{"compound": "a-BaSiO3–GaN interface", "method": "r²SCAN with hybrid band edges", "remark": "a learned potential made the glass; this method failed a lab check: barrier for electrons", "conduction band offset (CBO, the insulator relative to the semiconductor) [eV]": 2.419}